First-principles data

1. AlSi2C2N (P3m1): GW (G0W0 from r2SCAN) computed VBM–CBM gap 2.9 eV
2. Mg2ZnS3 (Cmc21): HSEsol average volume per atom 21 Å3/atom
3. GeSe (R-3m): HSE06 with spin-orbit coupling minimum direct gap minus fundamental gap from HSE06 with spin-orbit coupling 0.23 eV, HSE06 energy gap without minus with spin-orbit interaction 0.01 eV
4. Gd3BiO3 (C2/m): r²SCAN site magnetic moment (max.) 6.86 Bohr magnetons, magnetisation μ0M 0.00 T, energy change from FM to the most stable non-FM ordering -9 meV per magnetic atom
5. magnesium zinc nickel oxide MgZnNiO3 (P3m1): r²SCAN modulus of elasticity in shear 96 GPa, E 248 GPa
6. Cs2SrSiS4 (I-42m): r²SCAN D_calc 3.37 g/cc, decomposition energy ΔEd (compound minus competing phases) 128 meV per atom, cohesion energy 3.95 eV/atom
7. Ba2CuF6 (Cmce): r2SCAN+U+rVV10 (remark: without LO-TO splitting) highest phonon wavenumber at q = 0 (without LO–TO splitting) 530 1/cm
8. hafnium germanide HfGe (Cmcm): r²SCAN D_calc 11.51 g/cc, decomposition energy ΔEd (compound minus competing phases) 23 meV per atom, cohesion energy 5.79 eV/atom, DOS(EF) 0.30 per eV per atom
9. BiAsO3 (Pnn2): r²SCAN ε∞ (r2SCAN) 4.72
10. vanadium oxide VO (Cmcm), (010)-oriented surface: r²SCAN E_surf 1.7 J m-2
11. Na2VO2F (C2/m), temperature: 300: Boltzmann equation in r2SCAN+U mode-averaged phonon linewidth normalized by frequency at room temperature in r2SCAN with a Hubbard U correction 2.0 %, relative contribution of phonon coherences to the lattice thermal conductivity at room temperature (BTE, r2SCAN+U) 4.43 %
12. barium tin germanide BaSnGe (Pnma): r²SCAN magnetic moment per atom 0.0 μB per atom